DFT results

crystal  system  theory  remark  result
Mo(110)-(2×1) with 0.5 ML of O in threefold hollow sites  surface O atom (bonded to 3 Mo, and to Al of the adsorbate; 0.2 Å above the adsorbate-free surface's top heavy atom; one of 2 alike) beside reacted AlMe2Cl (split into CH3AlCl (on Mo and O) and CH3 (on Mo)), coverage 0.89 per nm²  RPBE ΔSCF on r2SCAN+rVV10 geometries  its lab check passed, but had no case like this; other products may be lower  binding energy Eb of the oxygen 1s level with respect to the Fermi energy after calibration to one experimental line 530.95 eV
baddeleyite (zirconium dioxide)  O_i-Cl_O pair, charge +1, on the O site with 3 Zr at 2.05 to 2.16 Å, atom: O with 1 O at 1.49 Å and 2 Zr at 2.14 to 2.26 Å, part of the defect  r2SCAN  -  ground-state partial charge on oxygen from Bader analysis -0.71 e